Calculated properties

Calculations on the reaction H2S(g) → SH* + H* (dissociative adsorption) at the two atoms of one dimer (bare Si and bare Si) on otherwise Cl-covered Si(001)-2×1 (2.36 nm² cell) with r2SCAN+rVV10 yield a length of the newly formed S-Si bond in the product of 2.14 Å and a length of the newly formed H-Si bond in the product of 1.49 Å.